Crystal & Space group & System & Method & Remark & Result \\
\hline
HCOOH on Mo(110) in the presence of preadsorbed Cp (2.3 × 10¹⁴ cm⁻²) & - & 1.75 nm² of surface per periodic cell & RPBE//rev-vdW-DF2 & the same calculation in rev-vdW-DF2 missed its lab check on clean surfaces & adsorption energy, with more negative values meaning stronger binding -0.33 eV \\
β-silicon nitride & No. 176 & H at an interstitial site complexed with a Ge substitutional on Si, charge 0, spin 1/2, about Cs symmetry, nucleus: N with 2 Si at 1.72 to 1.73 Å and 1 Ge at 1.88 Å, 1.88 Å from the atom with the most spin, mean of 2 alike & PBEsol on HSE06 geometries & this charge is never the stable one & isotropic part of the nitrogen-14 hyperfine tensor 10.1 MHz; nitrogen-14 anisotropic hyperfine parameter (A∥ − a)/2 4.14 MHz; ¹⁴N NQCC -2.22 MHz; net spin within the atom's Voronoi cell 0.080 electrons \\
gas-phase dissociative ionization e⁻ + LaHEt2 → LaHEt⁺ + C2H5 + 2 e⁻ & - & - & ωB97M-V//ωB97X-D3(BJ) & not checked against measurements & reaction threshold energy from thermochemistry at 0 K 7.76 eV \\
CH3C(CH3)C(CH3)CH3 on Ru(10-11) & - & - & optB88-vdW//rev-vdW-DF2 & the same calculation in rev-vdW-DF2 missed its lab check & adsorption energy, with more negative values meaning stronger binding -1.47 eV; energy of formation from CH4(g) and H2(g) 2.99 eV \\
reaction SiCl* + H* → HCl* + Si* on Co/Si-terminated CoSi(100) precovered with 16.2 Si per nm² & - & 1.17 nm² of surface per periodic cell & optB88-vdW//rev-vdW-DF2 & the same calculation in rev-vdW-DF2 missed its lab check on clean surfaces' barriers; the barrier may be far too high, as the path may not begin at the reactant's lowest pose; the surface itself rearranges; the layer rearranges into a lower form than its reference; the layer is metastable; it binds differently on the clean surface & ΔETS relative to the clean surface (gas-phase reference for both) 0.21 eV \\
otherwise hydrogen-covered silicon (110) face & - & band of the bend of H bonded to two Si (one mode per cell) at the reacting site after the step SiH2CH3* → SiH* + CH4(g) (at two bonded surface atoms (Si-SiH2CH3 and Si-H)), cell covering 1.3 square nanometres & DFT-PBEsol & the product may have lower forms & ν̃_harm 682 cm-1 \\
IrI adsorbed on Ir(111) & - & - & r2SCAN+rVV10//rev-vdW-DF2 & the same calculation in rev-vdW-DF2 missed its lab check & formation energy, ΔE_form, using solid Ir, HI gas and H2 gas as references -0.44 eV \\
dissociative electron attachment to gas-phase SiCl3I yielding Cl⁻ and SiCl2I & - & - & ωB97M-V//ωB97X-D3(BJ) & not checked against measurements & reaction threshold energy from thermochemistry at 0 K 1.02 eV \\
an isolated pair of neutral Nb and Tl atoms & - & lowest electronic state found, spin-unrestricted & scalar-relativistic CCSD(T) & unlike r2SCAN's & number of excess majority-spin electrons at a distance of 1 Å 0.00 \\
HZO & No. 7 & La substitutional on Hf, polar orthorhombic phase, Hf and Zr in alternate (001) planes, charge 0, spin 1/2, about C1 symmetry, nucleus: Zr with 7 O at 2.03 to 2.27 Å, 2.27 Å from the atom with the most spin & DD-PBE0 on HSE06 geometries & a lower, rearranged state exists; the defect's images may have set the spin's place; the isotropic part lacks core polarization & Zr-91 spin-dipolar hyperfine constant A_dip (A∥ = A_iso + 2A_dip) -0.59 MHz \\
ring-opening step C6(ring, ad) → C6(chain, ad) on the Si-terminated CoSi2(111) slab & - & chain-C6: a chain of bare carbon atoms, ring-C6: a ring of bare carbon atoms & harmonic transition-state theory on optB88-vdW//rev-vdW-DF2 & the same calculation in rev-vdW-DF2 missed its lab check on barriers; the surface itself rearranges & log10 kb(300 °C) in s⁻¹, backward reaction -5.6 \\
rocksalt-structured MgO/BeO superlattice with (110) interfaces & - & alternating 2 and 2 cation layers, zero stress, space group P1, pseudocubic axes with a ≤ b & PBEsol on r2SCAN+rVV10 geometries & not checked against measurements; the rock-salt cell is probably only metastable & average Born effective charge of O along the a axis -1.91 e; average Born effective charge of O along the b axis -1.91 e; average dynamical effective charge of oxygen in the c direction -1.86 e \\